r²SCAN+rVV10 run on OH-terminated amorphous HfO2 (6.7 nm⁻² initially) after OH-to-Br exchange of 5.0 nm⁻², reaction OH(surface) + HBr(g) → Br(surface) + H2O(g), simulation cell with a 1.20 nm² cross-section parallel to the surface (remark: not checked against measurements; a rebuilt layer, which a real surface needn't reach; one patch of a glass that a learned potential made) finished: mean energy change of the reaction on going from zero to this coverage = -0.28 eV, mean ΔE_rxn from 3.3 nm⁻² up to this coverage = 0.12 eV
rev-vdW-DF2 run on α-cristobalite SiO2(101) with 4.9 Si-CH3 per nm², band of the Si-C stretch of CH3 bonded to Si (mixed with the motion of the slab's own bonds; 8 modes per cell), 1.6 nm² cell (remark: not checked against measurements; less sure, as it couples to atoms that were held) finished: infrared intensity I⊥ (per cell, field perpendicular to the surface plane) = 170 km/mol